Computed values

B1 N4 Sc1 Y2 (Pmm2) by PET-OMat-S (machine-learned potential) → minimum optical phonon frequency ω_min at the Γ point (imaginary modes negative) -578.6 cm-1